## Pm-3m TmIn3(100) on P63/mmc Ru(0001)
r2SCAN+rVV10 results
work of separation: 3.51 J/m²
shortest distance across: 2.68 Å
contact potential: -1.52 eV

## film of hexagonal SrP(101̄0) on tetragonal Rb₂HgO₂(001)
r2SCAN+rVV10 results
work of separation: 0.459 J/m²
shortest distance across: 2.50 Å
interface dipole: 2.69 eV

## film of tetragonal LaOF(100) on tetragonal AgAlSe₂(101)
r2SCAN+rVV10 results
work of separation: 0.882 J/m²
shortest distance across: 1.72 Å
interface dipole: -1.73 eV

## F-43m ScPtSb(110) on P63/mmc BN(0001)
r2SCAN+rVV10 results
work of separation: 0.358 J/m²
shortest distance across: 3.51 Å
interface dipole: 0.545 eV